{"formula": "trigonal InGaAlN3", "sg": "No. 156", "case": "+3.6% axial strain along [0001] at fixed cross-section", "xc": "PET-MAD-S 1.6 (machine-learned potential)", "strain energy per atom [meV/atom]": 16.85, "uniaxial stress (tension positive) [GPa]": 11.89}
{"formula": "orthorhombic titanium orthosilicate", "sg": "No. 65", "case": "(010) plane strained biaxially by +1.6%", "xc": "PET-OMat-S (machine-learned potential)", "strain energy per atom [meV/atom]": 10.51, "half-trace of the in-plane stress tensor (compression negative) [GPa]": 10.83}
{"formula": "HgTe", "sg": "F-43m", "case": "+1.6% uniaxial strain along [001]", "xc": "DFT-PBEsol", "strain energy per atom [meV/atom]": 0.568, "uniaxial stress (tension positive) [GPa]": 0.356}
{"formula": "laitakarite (Bi4Se3)", "sg": "No. 166", "case": "(11-20) plane strained biaxially by +1%", "xc": "PBE+D3(BJ)", "strain energy per atom [meV/atom]": 1.159, "half-trace of the in-plane stress tensor (compression negative) [GPa]": 0.669}
{"formula": "tetragonal ZrMoC2", "sg": "No. 123", "case": "(001) plane strained biaxially by -1.5%", "xc": "DFT-r2SCAN", "remark": "doubtful", "strain energy per atom [meV/atom]": 11.55}
{"formula": "trigonal WMoSeTe2S", "sg": "No. 156", "case": "+1.5% equibiaxial strain in (0001), other strain components zero", "xc": "DFT-r2SCAN", "remark": "doubtful: it includes the strain energy of another functional's geometry", "strain energy per atom [meV/atom]": -0.631}
{"formula": "BaNi2P2", "sg": "I4/mmm", "case": "+2% biaxial strain in the (001) plane", "xc": "PET-OMat-S (machine-learned potential)", "strain energy per atom [meV/atom]": 4.387, "half-trace of the in-plane stress tensor (compression negative) [GPa]": 1.682}
{"formula": "hexagonal CsMgCl3", "sg": "P63/mmc", "case": "-3% biaxial strain in the (0001) plane", "xc": "optB88-vdW", "strain energy per atom [meV/atom]": 10.14, "half-trace of the in-plane stress tensor (compression negative) [GPa]": -1.845}
{"formula": "W3S4Se2", "case": "isolated sheet, uniaxial ε = -3% along the shortest lattice translation", "xc": "Stillinger-Weber (force field)", "strain energy per atom [meV/atom]": 10.42, "uniaxial stress (tension positive) [N/m]": -3.860}
{"formula": "Sn5SiGe6", "sg": "P31m", "case": "+4.5% shear strain between [1-100] and [11-20]", "xc": "DFT-PBEsol", "strain energy per atom [meV/atom]": 5.872, "tangential stress [GPa]": 1.495}
{"formula": "trigonal ordered Sn0.125Ge0.75Si0.125", "sg": "No. 156", "case": "uniaxial [0001] strain of +3%", "xc": "GFN1-xTB (tight binding)", "strain energy per atom [meV/atom]": 7.065, "uniaxial stress (tension positive) [GPa]": 2.977}
{"formula": "tetragonal ordered Zr0.5Ti0.5O2", "sg": "No. 141", "case": "+1.5% equibiaxial strain in (100), other strain components zero", "xc": "rigid-ion Morse (force field)", "strain energy per atom [meV/atom]": 6.729, "half-trace of the in-plane stress tensor (compression negative) [GPa]": 5.199}
{"formula": "trigonal CdHgSeTe", "sg": "No. 156", "case": "-1.5% axial strain along [0001] at fixed cross-section", "xc": "PBE+D3(BJ)", "strain energy per atom [meV/atom]": 1.570, "uniaxial stress (tension positive) [GPa]": -1.089}
{"formula": "rhombohedral NiAgCu2", "sg": "No. 160", "case": "uniaxial [0001] strain of +1%", "xc": "MACE-MPA-0 (machine-learned potential)", "strain energy per atom [meV/atom]": 0.684, "uniaxial stress (tension positive) [GPa]": 1.633}
{"formula": "orthorhombic In2AlAs2Sb", "sg": "No. 44", "case": "sheared by +0.75% between the [010] and [001] axes", "xc": "PET-OMAD-S (machine-learned potential)", "strain energy per atom [meV/atom]": 0.172, "tangential stress [GPa]": 0.254}
{"formula": "GeAsSe", "case": "isolated sheet, biaxial strain ε∥ = +3%", "xc": "PET-MAD-S 1.6+D3(BJ) (machine-learned potential)", "strain energy per atom [meV/atom]": 12.55, "average in-plane stress (tensile positive) [N/m]": 1.480}
{"formula": "orthorhombic MnFePtNi", "sg": "No. 47", "case": "(001) plane strained biaxially by -2.4%", "xc": "PET-OMat-S (machine-learned potential)", "strain energy per atom [meV/atom]": 17.89, "half-trace of the in-plane stress tensor (compression negative) [GPa]": -11.61}
{"formula": "hexagonal YSc", "sg": "No. 187", "case": "+2.4% equibiaxial strain in (0001), other strain components zero", "xc": "PET-MAD-S 1.6 (machine-learned potential)", "strain energy per atom [meV/atom]": 10.94, "half-trace of the in-plane stress tensor (compression negative) [GPa]": 2.430}
{"formula": "ZrTi3Si4", "sg": "P21/m", "case": "+1.5% uniaxial strain along [010]", "xc": "DFT-r2SCAN", "strain energy per atom [meV/atom]": 2.121, "uniaxial stress (tension positive) [GPa]": 3.138}
{"formula": "tetragonal MnCuCd2", "sg": "No. 123", "case": "(001) plane strained biaxially by +2.4%", "xc": "DFT-PBEsol", "remark": "doubtful", "strain energy per atom [meV/atom]": 1.172}
{"formula": "monoclinic Ag3Cu5O4", "sg": "No. 8", "case": "+3% equibiaxial strain in (001), other strain components zero", "xc": "CHGNet 0.3.0+D3(BJ) (machine-learned potential)", "strain energy per atom [meV/atom]": 14.95, "half-trace of the in-plane stress tensor (compression negative) [GPa]": 4.921}
{"formula": "ZnHgSeTe", "sg": "R3m", "case": "-4.5% biaxial strain in the (10-10) plane, other dimensions held", "xc": "DFT-PBEsol", "strain energy per atom [meV/atom]": 42.02, "half-trace of the in-plane stress tensor (compression negative) [GPa]": -5.015}
{"formula": "rhombohedral InGaS3", "sg": "No. 148", "case": "uniaxial [0001] strain of +0.75%", "xc": "DFT-PBE", "strain energy per atom [meV/atom]": 0.368, "uniaxial stress (tension positive) [GPa]": 0.760}
{"formula": "WVO4", "sg": "Cmmm", "case": "-1% uniaxial strain along [010]", "xc": "PET-OMat-S (machine-learned potential)", "remark": "doubtful: it relaxed to a cell whose proportions differ from the given one's by over 8%", "strain energy per atom [meV/atom]": 1.071, "uniaxial stress (tension positive) [GPa]": -3.011}